DFT results

H atom loss from gas-phase InHI⁻ to give InI⁻; ωB97M-V//ωB97X-D3(BJ) (remark: not checked against measurements); dissociation energy at 0 K: 2.56 eV
the gas-phase dissociation AlHF2⁺ → AlF2 + H⁺; ωB97M-V//ωB97X-D3(BJ) (remark: not checked against measurements); dissociation energy at 0 K: 5.20 eV
gas-phase dissociation C2F5CH=CH2⁻ (much stretched) → C2F5⁻ + C2H3, parent molecule: 3,3,4,4,4-pentafluoro-1-butene; ωB97M-V//ωB97X-D3(BJ) (remark: not checked against measurements; the ion is at best metastable; a dipole-bound anion wouldn't show in this basis); dissociation energy at 0 K: 2.45 eV
reaction PtS⁺(g) → Pt(g) + S⁺(g); ωB97M-V//ωB97X-D3(BJ) (remark: not checked against measurements; includes a large, rough spin-orbit shift; a ground state's spin is unsure); dissociation energy at 0 K: 5.05 eV
gas-phase dissociation LaMeCl2⁻ → LaCl2 + CH3⁻; ωB97M-V//ωB97X-D3(BJ) (remark: not checked against measurements); dissociation energy at 0 K: 3.89 eV
dissociation of SiBrI3⁻ into SiI3 and Br⁻ in the gas phase; ωB97M-V//ωB97X-D3(BJ) (remark: not checked against measurements); dissociation energy at 0 K: 2.05 eV
gas-phase dissociation SiCpF3⁺ → SiCpF2⁺ (rearranged) + F; ωB97M-V//ωB97X-D3(BJ) (remark: not checked against measurements); dissociation energy at 0 K: 4.91 eV
gas-phase elimination of the NH2⁻ anion from CoF2(NH2)⁻ to leave CoF2; ωB97M-V//ωB97X-D3(BJ) (remark: not checked against measurements; a structure keeps a stray imaginary mode); dissociation energy at 0 K: 3.78 eV
unimolecular decomposition of the isolated GeH(NH2)3 cation to GeH(NH2)2 + NH2⁺; ωB97M-V//ωB97X-D3(BJ) (remark: not checked against measurements); dissociation energy at 0 K: 6.19 eV
elimination of a neutral Sb atom from gaseous Sb(CF3)⁻ to form CF3⁻; ωB97M-V//ωB97X-D3(BJ) (remark: not checked against measurements); dissociation energy at 0 K: 2.17 eV
unimolecular decomposition of the isolated Lu(OH)3 cation to Lu(OH)2 + OH⁺; ωB97M-V//ωB97X-D3(BJ) (remark: not checked against measurements); dissociation energy at 0 K: 8.34 eV
gas-phase dissociation CH2=CHCN⁺ → CH2CCN + H⁺, parent molecule: acrylonitrile; ωB97M-V//ωB97X-D3(BJ) (remark: not checked against measurements); dissociation energy at 0 K: 7.33 eV
gas-phase dissociation SiEt2⁺ → SiEt + C2H5⁺; ωB97M-V//ωB97X-D3(BJ) (remark: not checked against measurements); dissociation energy at 0 K: 3.49 eV
the gas-phase dissociation SbClBr⁻ → SbBr + Cl⁻; ωB97M-V//ωB97X-D3(BJ) (remark: not checked against measurements; a ground state's spin is unsure); dissociation energy at 0 K: 1.49 eV
gas-phase dissociation SiHEt3⁺ → SiEt3⁺ + H; ωB97M-V//ωB97X-D3(BJ) (remark: not checked against measurements); dissociation energy at 0 K: 0.98 eV
gas-phase dissociation BMe(OMe)2⁺ → B(OMe)2 + CH3⁺; ωB97M-V//ωB97X-D3(BJ) (remark: not checked against measurements); dissociation energy at 0 K: 4.40 eV